First-principles data

crystal & symmetry & functional & result \\
\hline
YNiO$_{3}$ & Pnma & r²SCAN+U & V$_{zz}$(Y) -6.07 ×10²¹ V/m²; asymmetry parameter η of the Y EFG tensor 0.02; V$_{zz}$(Ni) -0.98 ×10²¹ V/m²; asymmetry parameter η of the Ni EFG tensor 0.58; abs(C$_{Q}$) for Ni 3.84 MHz; highest nuclear quadrupole resonance frequency of nickel 2.02 MHz \\
Pd5TlP & P4/mmm & r²SCAN & V$_{zz}$(Tl) 2.30 ×10²¹ V/m²; asymmetry parameter η of the Tl EFG tensor 0.00; V$_{zz}$(P) -0.07 ×10²¹ V/m²; asymmetry parameter η of the P EFG tensor 0.00 \\
Sc$_{8}$In & I4/mmm & r²SCAN & V$_{zz}$(In) -6.32 ×10²¹ V/m²; asymmetry parameter η of the In EFG tensor 0.00; abs(C$_{Q}$) for In 118 MHz; highest nuclear quadrupole resonance frequency of indium 19.7 MHz \\
Pa$_{2}$Se$_{4}$Br & Ima2 & r²SCAN+rVV10 & V$_{zz}$(Br) -17.2 ×10²¹ V/m²; asymmetry parameter η of the Br EFG tensor 0.01; abs(C$_{Q}$) for Br 128 MHz; highest nuclear quadrupole resonance frequency of bromine 64.2 MHz \\